[HSE06] Nb2P4O15(001) surface (No. 4), outermost layer O, subsurface 2 O, from the bulk band edges: IP = 9.84 eV
[HSE06] Bi2Fe2.5Al1.5O9 (No. 55), configurationally random alloy: calculated band-gap energy = 3.78 eV
[r2SCAN with HSE06 band edges] Sn7TiO16 (No. 71), Sn-on-Ti antisite defect, Δμ at the growth limit of lowest defect ΔHf (remark: Its formation energy is below zero at every Fermi level, so either the crystal takes up this defect in bulk, or a competing phase that would limit it isn't listed): formation energy in the 0 charge state with the Fermi level at the valence band maximum = -0.29 eV
[r2SCAN with HSE06 band edges] MgP2 (No. 96), O dopant on a P site, 8b (0.2, 0.72, 0.44): unpaired-electron count n_unp at a net charge of +1 = 0.00, unpaired-electron count n_unp at a net charge of 0 = 1, unpaired-electron count n_unp at a net charge of -1 = 0.00